At the r2SCAN level, Nb3SiC (space group Cmcm) shows a bulk modulus of 231 GPa.